First-principles data

At the HSE level, P substituting for Te in CuAlSeTe (space group Cc) (1 in 10) shows a computed gap between the highest occupied and lowest unoccupied levels of 0.000 eV.
At the HSE level, a Va_Ni^{0} center in Al2NiPd3Zr2 (space group P3m1) (32 atoms per supercell) shows a mean density of states in a window of roughly ±0.4 eV centred on E_F of 0.475 states/eV per atom.
At the PBEsol+D3(BJ) level, a (001)-oriented Ca2NF surface (space group Fd-3m) (4.9 Å thick film) shows an EA of 0.43 eV.
According to BEEF-vdW, a Va_Zr^{0} center (7-fold site) in Pb3Zr5Sb (space group P6_3/mcm) (36 atoms per supercell) has a mean density of states in a window of roughly ±0.4 eV centred on E_F of 0.628 states/eV per atom.
At the HSE level, a (10-11)-oriented Sn3Au2 surface (space group R-3c) (5.9 Å thick film) (remark: doubtful: it includes the strain energy of another functional's geometry) shows a γ_surf of 0.40 J/m2.
According to rev-vdW-DF2, a Te_Se center in SnInNi3Se2 (space group R-3m) (1 out of 8) has a substitution energy E_sub of 0.73 eV.
According to r²SCAN+D3(BJ), the (10-10) surface of ScAgGa (space group P-62m) (12.8 Å film) (remark: doubtful) has a mean density of states in a window of roughly ±0.2 eV centred on E_F of 0.559 states/eV per atom.
According to PET-OMat-S (machine-learned potential), MgCuInTe3 (space group Cm) has a ΔH_f of -0.46 eV per atom.
According to OFR2, a Va_In^{0} center in InSc3O (space group Pm-3m) (35-site supercell, all Δμ = 0 relative to the elemental phases) (remark: doubtful: it includes the strain energy of another functional's geometry) has a formation enthalpy of 3.61 eV.
At the MACE-MPA-0+D3(BJ) (machine-learned potential) level, a Va_Si^{0} center in ZrMgSi2O7 (space group C2) (33-site supercell, all Δμ = 0 relative to the elemental phases) shows a formation enthalpy of 14.42 eV.
According to r²SCAN, a C_P center in Pd4LaP2 (space group P4_2/mnm) (1 out of 8) has a mean density of states in a window of roughly ±0.4 eV centred on E_F of 0.544 states/eV per atom.
At the HSE level, a (110)-oriented AuPtScMg surface (space group F-43m) (11.5 Å thick film) shows a computed VBM–CBM gap of 0.00 eV.
At the HSE level, a Va_Nb^{0} center (site 2 of 6) in PtRuNb14 (space group Cmmm) (32-site supercell, all Δμ = 0 relative to the elemental phases) (remark: doubtful: it includes the strain energy of another functional's geometry) shows a formation enthalpy of 3.34 eV.
At the HISS level, a (100)-oriented Sn2PtPd2 surface (space group Cmc2_1) (8.6 Å thick film) shows a computed VBM–CBM gap of 0.00 eV.
According to rev-vdW-DF2, a Mo_Nb center in NbS (space group P3m1) (1 out of 18) has a mean density of states in a window of roughly ±0.4 eV centred on E_F of 0.603 states/eV per atom.
According to r²SCAN, a (001)-oriented Ga3Pt2Mg4 surface (space group C2/m) (10.9 Å thick film) (remark: doubtful) has a mean density of states in a window of roughly ±0.2 eV centred on E_F of 0.378 states/eV per atom.